B<sub>4</sub>P<sub>3</sub>As [#156], neutral B-site vacancy (V<sub>B</sub>) (site 3 of 4), 32-atom supercell, referenced to the pure elements
functional: PBEsol
formation energy E<sub>f</sub>: 2.0 eV

Ga<sub>2</sub>In<sub>4</sub>P<sub>3</sub>Sb<sub>3</sub> [#5], neutral P on the In site (P<sub>In</sub>) (site 2 of 2), 24-atom supercell, referenced to the pure elements
functional: MACE-MPA-0 (machine-learned potential)
formation energy E<sub>f</sub>: 1.4 eV

Pb4S2SeTe [P4mm], I substituting for Te, 1 in 4
functional: r2SCAN
unit cell dimension a: 4.382 Å
c: 12.56 Å
⟨d⟩ from the doped site to its 6 NNs: 3.310 Å
change in average atomic volume: 0.896 %

gamma titanium monoaluminide, Gd at the Ti position (Gd<sub>Ti</sub>), 1 in every 16 substituted
functional: r2SCAN
electronic density of states near the Fermi level (within about 0.4 eV): 0.657 states/eV per atom
spin polarisation near the Fermi level: -2.21 %
cell spin magnetic moment: 12.45 Bohr magnetons
maximum site-projected spin moment: 7.405 Bohr magnetons

Zn<sub>2</sub>Au<sub>2</sub>LaMg (10-10) surface [#164], 3.9 Å thick film
functional: AM05
remark: doubtful: it includes the strain energy of another functional's geometry
surface energy: 1.4 J m-2

SnGaAu<sub>2</sub>La (1 0 0) surface [#129], 6.8 Å thick film
functional: HSE06
work function φ: 3.9 eV

LiTl2FeF6 [Fm-3m]
functional: TASK
maximum site-projected spin moment: 4.368 Bohr magnetons

Pd<sub>4</sub>Ca<sub>2</sub>Ge<sub>3</sub>Si [#115], neutral Si self-interstitial (Si<sub>i</sub>), 30 atoms per supercell
functional: HSE06
electronic density of states near the Fermi level (within about 0.4 eV): 0.356 states/eV per atom

Co<sub>5</sub>Ta<sub>4</sub> (1 0 0) surface [#139], 12.0 Å thick film
functional: SevenNet-0 (machine-learned potential)
surface energy: 2.9 J m-2

Hf<sub>2</sub>C [#227], Zr at the Hf position (Zr<sub>Hf</sub>), 1 in every 32 substituted
functional: MS-B86bl
calculated energy gap between occupied and unoccupied states: 0.000 eV

YbCsI<sub>3</sub> (0 0 1) surface [#62], 4.2 Å thick film
functional: r2SCAN
electron affinity χ: 2.4 eV

Pb<sub>2</sub>SrF<sub>6</sub> (0 0 1) surface [#71], 12.4 Å thick film
functional: HLE16
ionization energy: 7.9 eV

PbSnS2 [C2/m], (010) surface, 12.3 Å film
functional: WC
remark: doubtful: it includes the strain energy of another functional's geometry
surface energy: 0.5 J m-2

Pb<sub>5</sub>MgS<sub>2</sub>Se<sub>4</sub> [#2]
functional: RS-DDH+SOC
calculated widest band gap in the vicinity of the Fermi level: 0.510 eV
calculated energy gap between occupied and unoccupied states: 0.510 eV

Ga4P3As [Cmc21], Si substituting for As, 1 in 4
functional: LDA
remark: doubtful: it includes the strain energy of another functional's geometry
substitution energy E<sub>sub</sub>: 1.5 eV

In<sub>7</sub>As<sub>4</sub>Sb<sub>3</sub> [#146]
functional: PBEsol
arithmetic mean of the Voigt and Reuss shear moduli: 23.25 GPa
Young's modulus (Voigt–Reuss–Hill average): 60.29 GPa
elastic stiffness constant C<sub>11</sub>: 85.20 GPa
elastic stiffness constant C<sub>12</sub>: 34.09 GPa
elastic stiffness constant C<sub>13</sub>: 28.88 GPa